Simulation summary

We ran PBE on the (110) surface of β-Y2Si2O7 (C2/m) (16.1 Å film) and found that its ionization potential (IP) is 6.36 eV. We ran LDA on a neutral Se-site vacancy (V_Se) in a sheet of gallium selenide (cell size N_atoms = 36) (remark: doubtful) and found that its ionization potential (IP) is 5.46 eV. When the (11-20) surface of rhombohedral BaSrF4 (R-3m) (6.4 Å thin film) is calculated with HSE06@PBE, the ionization potential (IP) is 7.97 eV. When the (001) surface of Al4GeO8 (C2/m) (22.7 Å film) is calculated with PBE, the ionization potential (IP) is 6.63 eV. We ran PBE+D3(BJ) on the (010) surface of GeSiO4 (P21/c) (6.5 Å film) and found that its ionization potential (IP) is 8.59 eV. When the (110) surface of rock-salt RbBr (Fm-3m) (14.5 Å film) is calculated with PBE, the ionization potential (IP) is 5.47 eV. When the (010) surface of orthorhombic tantalum pentoxide (Pmmn) (13.1 Å thin film) is calculated with PBEsol, the ionization potential (IP) is 5.61 eV. When the (11-20) surface of wurtzite aluminum antimonide (P6_3mc) (10.9 Å thin film) is calculated with HSE06@PBE, the ionization potential (IP) is 5.29 eV. Measurements on AlSb (phase not stated) find an ionisation energy of 5.22 eV (photothreshold).